Calculated properties

At the PET-OMat-S (machine-learned potential) level, KBaAs [P63/mmc] shows an elastic constant C44 of 19.96 GPa, a Poisson's ratio (Hill average) of 0.271, a longitudinal speed of sound in a polycrystal of 3.272 km/s, a transverse speed of sound in a polycrystal of 1.834 km/s and an elastic Debye temperature of 186.8 K.

At the GLLB-SC level, beta-Ga2O3 shows a computed smallest direct gap of 4.543 eV. When it is measured, the smallest direct gap is 4.9 eV (β, ARPES).

At the MACE-MPA-0 (machine-learned potential) level, the manganese nickel nitride Mn3NiN [P-4m2] (remark: doubtful) shows an elastic Debye temperature of 541.1 K.

According to r2SCAN+SOC, WTaGeSi3 [Cm] (remark: doubtful: it includes the strain energy of another functional's geometry) has an energy of formation of -0.24 eV per atom.

At the OFR2 level, Mg2SiS4 [I-42m] shows a computed smallest direct gap of 4.030 eV.

According to r2SCAN+D3(BJ), ScBi3Se4Te2 [Cm] has a density of 6.878 g/cm³, a mean distance to the nearest neighbour of 2.826 Å, a lattice constant a of 20.01 Å, a lattice constant b of 4.127 Å, a lattice constant c of 7.313 Å and a β of the conventional cell of 96.27 °.

At the r2SCAN level, Pd2Cl5F3 [Cm] shows a mean distance from F to its nearest neighbour of 1.930 Å and a mean distance from Cl to its nearest neighbour of 2.289 Å.

According to PET-MAD-S 1.6 (machine-learned potential), Sn3Si2C3 [Fmm2] (remark: without LO-TO splitting) has a top optical phonon of 976 cm⁻¹.

According to LDA, NbW2AlN4 [P3m1] has a volume of 11.5 Å³ per atom.

At the r2SCAN+D3(BJ)-ATM level, the potassium lutetium oxide KLuO2 [P6_3/mmc] shows a hole mass (harmonic mean over directions) of 1.313 m_e.

According to TASK, Ti2V3S4Se6 [P3m1] has a density of states within about 0.4 eV of the Fermi level of 0.419 states/eV per atom, a spin polarisation near the Fermi level of 71.34 % and a largest spin moment on one atom of 1.635 μB.

According to WC, intermetallic NbV2 [I4_1/amd] has a computed band gap of 0.00 eV.

At the HSE06 level, B2 YIr (remark: doubtful) shows a computed band gap of 0.33 eV.

At the MACE-MPA-0 (machine-learned potential) level, intermetallic YPt2Al3 [P6/mmm] shows a shear modulus (Hill average) of 72.54 GPa, a Young's modulus (Hill average) of 185.5 GPa, an elastic constant C11 of 225.1 GPa, an elastic constant C12 of 84.37 GPa, an elastic constant C13 of 90.78 GPa and an elastic constant C33 of 282.2 GPa.

At the HSE06+BSE level, In4SiGe3O14 [R-3m] shows a refractive index at 589 nm with excitons of 2.064.

At the LDA (VWN) level, WVN2 [P-6] shows a density of states within about 0.4 eV of the Fermi level of 0.471 states/eV per atom.